Simulation summary

Compound & System & Method & Remark & Initial-state contribution to the O 1s binding energy shift from the average over O atoms in the defect-free film [eV] & Change in the atom's initial-state O 1s binding energy on introducing the defect [eV] \\
\hline
InGaZnO$_{4}$ (amorphous) & O atom (bonded to 2 In and 1 Zn; 3.18 Å from the defect) at an O vacancy holding one H (charge -1; as H on metal; the missing O was bonded to 1 In, 1 Ga and 1 Zn; nearest metals In at 1.8 Å, Zn at 1.9 Å, Ga at 2.1 Å, In at 2.7 Å and In at 3.5 Å) & r²SCAN & not checked against measurements; a learned potential made the glass; it may ionize in a larger cell; metals trap two of the electrons, and in HSE06 such forms are almost never as stable as charge +1; without the cell's charged background, about 0.2 eV higher per unit of positive charge; with the core hole its sign may differ & -0.63 & -0.17 \\